HSE06 on r2SCAN geometries predicts that an O atom (bonded to 4 In; 3.95 Å from the defect) at interstitial H (charge -1; as H on metal; nearest metals In at 1.8 Å, In at 1.9 Å, In at 3.0 Å, In at 3.1 Å and In at 3.1 Å) in amorphous In-Ga oxide (In:Ga = 3:1) (remark: such values missed their lab check; a learned potential made the glass; usually not the lowest form at this charge) has a ¹⁷O C_Q of -1.34 MHz.

HSE06 on r2SCAN geometries gives an O atom (bonded to 3 Ga; 3.79 Å from the defect) at interstitial H (charge -1; as H on metal; nearest metals Ga at 1.8 Å, In at 2.0 Å, In at 2.1 Å, Ga at 3.0 Å and Ga at 3.6 Å) in amorphous In-Ga mixed oxide with a molar In-to-Ga ratio of 1:2 (remark: such values missed their lab check; a learned potential made the glass; usually not the lowest form at this charge) a ¹⁷O C_Q of 4.96 MHz.

HSE06 on r2SCAN geometries gives an O atom (bonded to 2 Ga and 1 Zn; 2.73 Å from the defect) at interstitial H (charge -1; as H on metal; nearest metals Zn at 1.6 Å, Ga at 1.8 Å, Ga at 2.7 Å, Ga at 2.8 Å and Ga at 2.8 Å) in amorphous Ga-Zn mixed oxide with a molar Ga-to-Zn ratio of 5:1 (remark: such values missed their lab check; a learned potential made the glass; usually not the lowest form at this charge) a ¹⁷O C_Q of 5.95 MHz.

HSE06 on r2SCAN geometries gives an O atom (bonded to 1 In and 2 Ga; 2.70 Å from the defect) at an O vacancy holding two H (charge 0; as two H on metals; the missing O was bonded to 2 In and 2 Ga; nearest metals In at 1.9 Å, Ga at 2.1 Å, In at 2.1 Å, Ga at 2.9 Å and Ga at 3.4 Å) in amorphous In-Ga oxide (In:Ga = 2:1) (remark: such values missed their lab check; a learned potential made the glass; includes a lasting rearrangement of the glass) a ¹⁷O C_Q of -4.74 MHz.